Computed values

Compound, Case, Theory, Remark, Energy of segregation from the most favorable bulk Ru site (negative for exothermic segregation) [eV]
O interstitial solute at the 70° (10 -6 -4 1)/(8 -6 -2 -9) asymmetric GB in hcp-Ru, "stability rank 85 (of 137 sites, from the most stable down) by ML interatomic potential, 0.99 solute atoms per nm² of area", r²SCAN, not checked against measurements, -0.86